At the DFT-r2SCAN level, a Ga atom (bonded to 4 O; 3.66 Å from the defect) (the higher in coupling of 2 such) at an O vacancy with one H 4.3 Å away (charge +1; as H on metal; the missing O was bonded to 3 Ga and 1 Zn; the metals nearest to the vacant site are Ga at 2.1 Å, Zn at 2.2 Å, Ga at 2.4 Å, Ga at 2.5 Å and Ga at 3.1 Å) in amorphous InGaZnO4 of low density (5.53 g/cm³) (remark: such values missed their lab check; a learned potential made the glass; the structure isn't a minimum in HSE06) shows a ⁷¹Ga quadrupole coupling C_Q (eQV_zz/h) of -16.8 MHz and a quadrupole asymmetry parameter η of 0.65.
At the DFT-r2SCAN level, a Ga atom (bonded to 4 O; 3.68 Å from the defect) at an O vacancy holding one H (charge +1; as H on metal; the missing O was bonded to 1 Ga and 2 Zn; nearest metals Zn at 1.8 Å, Ga at 1.8 Å, Ga at 2.8 Å, Zn at 2.9 Å and Zn at 3.4 Å) in amorphous In-Ga-Zn-O (In:Ga:Zn = 1:3:6) (remark: such values missed their lab check; a learned potential made the glass) shows a ⁷¹Ga quadrupole coupling C_Q (eQV_zz/h) of 16.7 MHz and a quadrupole asymmetry parameter η of 0.71.
At the LAK on r2SCAN geometries level, a Ga atom (with a share of the trapped electrons; neighbours O at 1.86, 1.94 and 2.00 Å; nearest metal Zn at 2.47 Å; 1.85 Å from the defect) at an O vacancy (charge 0; the missing O was bonded to 2 Ga and 1 Zn; nearest metals Zn at 1.5 Å, Ga at 1.8 Å, Ga at 2.1 Å, Zn at 3.1 Å and Zn at 3.3 Å) in amorphous In-Ga-Zn-O (In:Ga:Zn = 1:1:2) (remark: such values missed their lab check; a learned potential made the glass; includes a lasting rearrangement of the glass) shows a ⁷¹Ga quadrupole coupling C_Q (eQV_zz/h) of -20.8 MHz and a quadrupole asymmetry parameter η of 0.22.
At the LAK on r2SCAN geometries level, a Ga atom (bonded to 4 O at 1.84 to 1.91 Å) in amorphous In-Ga-Zn-O (In:Ga:Zn = 1:2:1) (no defects, quench #5) (remark: such values missed their lab check; a learned potential made the glass) shows a ⁷¹Ga quadrupole coupling C_Q (eQV_zz/h) of 23.9 MHz.
At the LAK on r2SCAN geometries level, a Ga atom (bonded to 5 O; 3.82 Å from the defect) at interstitial H (charge -1; as H on metal; nearest metals In at 1.8 Å, Ga at 1.9 Å, Ga at 2.6 Å, In at 2.7 Å and Ga at 3.2 Å) in amorphous In-Ga-O with In:Ga = 1:2 (remark: such values missed their lab check; a learned potential made the glass; usually not the lowest form at this charge) shows a ⁷¹Ga quadrupole coupling C_Q (eQV_zz/h) of 24.4 MHz.
At the DFT-r2SCAN level, a Ga atom (with a share of the trapped electrons; neighbours O at 1.86, 1.87 and 1.88 Å; nearest metal Ga at 2.51 Å; 1.58 Å from the defect) at an O vacancy (charge 0; the missing O was bonded to 2 Ga and 1 Zn; nearest metals Ga at 1.6 Å, Ga at 1.8 Å, Zn at 2.5 Å, Zn at 3.0 Å and Zn at 3.4 Å) in amorphous Ga-Zn-O with Ga:Zn = 1:5 (remark: such values missed their lab check; a learned potential made the glass) shows a ⁷¹Ga quadrupole coupling C_Q (eQV_zz/h) of -11.6 MHz and a quadrupole asymmetry parameter η of 0.16.
According to LAK on r2SCAN geometries, a Ga atom (with a share of the trapped electrons; neighbours O at 1.89, 1.89 and 1.99 Å; nearest metal Ga at 2.43 Å; 1.57 Å from the defect) at an O vacancy (charge 0; the missing O was bonded to 3 Ga; nearest metals Ga at 1.5 Å, Ga at 1.6 Å, Ga at 2.6 Å, Ga at 3.5 Å and Zn at 3.5 Å) in amorphous In-Ga-Zn oxide (In:Ga:Zn = 1:4:1) (remark: such values missed their lab check; a learned potential made the glass) has a ⁷¹Ga quadrupole coupling C_Q (eQV_zz/h) of -23.2 MHz and a quadrupole asymmetry parameter η of 0.77.
According to HSE06 on r2SCAN geometries, a Ga atom (bonded to 4 O; 3.68 Å from the defect) at interstitial H (charge +1; as a hydroxyl; nearest metals Ga at 2.3 Å, Ga at 2.6 Å, Ga at 2.7 Å, Ga at 3.1 Å and Ga at 3.3 Å) in amorphous Ga-Zn oxide (Ga:Zn = 2:1) (remark: such values missed their lab check; a learned potential made the glass; includes a lasting rearrangement of the glass) has a ⁷¹Ga quadrupole coupling C_Q (eQV_zz/h) of -12.1 MHz.
At the HSE06 on r2SCAN geometries level, a Ga atom (with a share of the trapped electrons; neighbours O at 1.85, 1.88 and 1.90 Å; nearest metal In at 2.62 Å; 2.1 Å from the defect) at an O vacancy holding one H (charge -1; as H on metal; the missing O was bonded to 1 In and 2 Ga; nearest metals In at 1.5 Å, Ga at 2.1 Å, Ga at 2.1 Å, In at 3.2 Å and Ga at 3.4 Å) in amorphous In-Ga oxide (In:Ga = 2:1) (remark: such values missed their lab check; a learned potential made the glass; the structure isn't a minimum in HSE06; it may ionize in a larger cell; metals trap two of the electrons, and in HSE06 such forms are almost never as stable as charge +1) shows a ⁷¹Ga quadrupole coupling C_Q (eQV_zz/h) of -11.2 MHz and a quadrupole asymmetry parameter η of 0.57.
At the HSE06 on r2SCAN geometries level, a Ga atom (bonded to 5 O; to 4 O without the defect; 3.50 Å from the defect) at an O vacancy holding one H (charge +1; as H on metal; the missing O was bonded to 3 Ga; nearest metals Ga at 1.7 Å, Ga at 1.9 Å, Ga at 2.3 Å, Ga at 3.0 Å and Ga at 3.7 Å) in amorphous Ga2O3 (remark: such values missed their lab check; a learned potential made the glass) shows a ⁷¹Ga quadrupole coupling C_Q (eQV_zz/h) of -21.3 MHz.
According to LAK on r2SCAN geometries, a Ga atom (bonded to 5 O at 1.89 to 1.99 Å) in amorphous In-Ga-Zn oxide (In:Ga:Zn = 2:3:1) (defect-free, quenched sample 3) (remark: such values missed their lab check; a learned potential made the glass) has a ⁷¹Ga quadrupole coupling C_Q (eQV_zz/h) of 23.0 MHz.
At the DFT-r2SCAN level, a Ga atom (bonded to 4 O; 2.93 Å from the defect) at interstitial H (charge -1; as H on metal; nearest metals Zn at 1.8 Å, In at 2.0 Å, Zn at 2.6 Å, Ga at 2.8 Å and Ga at 2.9 Å) in amorphous In-Ga-Zn-O (In:Ga:Zn = 1:3:2) (remark: such values missed their lab check; a learned potential made the glass; usually not the lowest form at this charge) shows a ⁷¹Ga quadrupole coupling C_Q (eQV_zz/h) of 11.9 MHz and a quadrupole asymmetry parameter η of 0.56.
According to HSE06 on r2SCAN geometries, a Ga atom (bonded to 5 O; 3.89 Å from the defect) at interstitial H (charge +1; as a hydroxyl; nearest metals Ga at 2.3 Å, In at 2.4 Å, Ga at 2.5 Å, In at 2.7 Å and Ga at 2.8 Å) in amorphous In-Ga-O with In:Ga = 1:5 (remark: such values missed their lab check; a learned potential made the glass; the sign means little, as η is near 1) has a ⁷¹Ga quadrupole coupling C_Q (eQV_zz/h) of 9.8 MHz.
At the DFT-r2SCAN level, a Ga atom (bonded to 5 O; 3.96 Å from the defect) at interstitial H (charge -1; as a hydroxyl; nearest metals Ga at 2.4 Å, Ga at 2.6 Å, Ga at 2.6 Å, In at 2.7 Å and In at 3.4 Å) in amorphous In-Ga oxide (In:Ga = 1:1) (remark: such values missed their lab check; a learned potential made the glass; metals trap two of the electrons, and in HSE06 such forms are almost never as stable as charge +1) shows a ⁷¹Ga quadrupole coupling C_Q (eQV_zz/h) of 15.7 MHz and a quadrupole asymmetry parameter η of 0.44.
According to LAK on r2SCAN geometries, a Ga atom (bonded to 4 O; 3.18 Å from the defect) at an O vacancy holding one H (charge -1; as H on metal; the missing O was bonded to 1 Ga and 3 Zn; nearest metals Zn at 1.7 Å, Zn at 1.9 Å, Ga at 2.2 Å, Zn at 2.6 Å and Ga at 3.2 Å) in amorphous Ga-Zn-O with Ga:Zn = 1:1 (remark: such values missed their lab check; a learned potential made the glass; metals trap two of the electrons) has a ⁷¹Ga quadrupole coupling C_Q (eQV_zz/h) of 8.0 MHz.
According to LAK on r2SCAN geometries, a Ga atom (bonded to 4 O; 3.55 Å from the defect) at interstitial H (charge -1; as a hydroxyl; nearest metals Zn at 2.4 Å, Zn at 2.5 Å, In at 2.7 Å, In at 2.9 Å and In at 3.0 Å) in amorphous In-Ga-Zn-O (In:Ga:Zn = 2:1:2) (remark: such values missed their lab check; a learned potential made the glass; it may ionize in a larger cell; metals trap two of the electrons, and in HSE06 such forms are almost never as stable as charge +1; includes a lasting rearrangement of the glass) has a ⁷¹Ga quadrupole coupling C_Q (eQV_zz/h) of 19.4 MHz.
At the DFT-r2SCAN level, a Ga atom (bonded to 4 O; 3.34 Å from the defect) at an O vacancy holding two H (charge 0; as two H on metals; the missing O was bonded to 3 Ga; nearest metals Ga at 1.7 Å, Ga at 1.9 Å, Ga at 2.3 Å, Ga at 3.3 Å and Ga at 3.4 Å) in amorphous Ga-Zn-O with Ga:Zn = 5:1 (remark: such values missed their lab check; a learned potential made the glass) shows a ⁷¹Ga quadrupole coupling C_Q (eQV_zz/h) of 28.2 MHz and a quadrupole asymmetry parameter η of 0.65.
According to DFT-r2SCAN, a Ga atom (with a share of the trapped electrons; neighbours O at 1.89, 1.89 and 2.06 Å; nearest metal Zn at 2.52 Å; 1.95 Å from the defect) at an O vacancy (charge 0; the missing O was bonded to 2 Ga and 1 Zn; nearest metals Zn at 1.5 Å, Ga at 1.9 Å, Ga at 2.4 Å, Zn at 3.2 Å and Zn at 3.4 Å) in amorphous Ga-Zn oxide (Ga:Zn = 1:2) (remark: such values missed their lab check; a learned potential made the glass) has a ⁷¹Ga quadrupole coupling C_Q (eQV_zz/h) of 27.2 MHz and a quadrupole asymmetry parameter η of 0.81.
At the DFT-r2SCAN level, a Ga atom (bonded to 4 O; 3.91 Å from the defect) at an O vacancy with one H 2.6 Å away (charge -1; as H on metal; the missing O was bonded to 3 In; the metals nearest to the vacant site are In at 1.6 Å, In at 2.2 Å, In at 2.5 Å, In at 2.8 Å and Ga at 3.0 Å) in amorphous In-Ga-O with In:Ga = 3:1 (remark: such values missed their lab check; a learned potential made the glass; it may ionize in a larger cell; metals trap two of the electrons, and in HSE06 such forms are almost never as stable as charge +1) shows a ⁷¹Ga quadrupole coupling C_Q (eQV_zz/h) of 10.5 MHz and a quadrupole asymmetry parameter η of 0.82.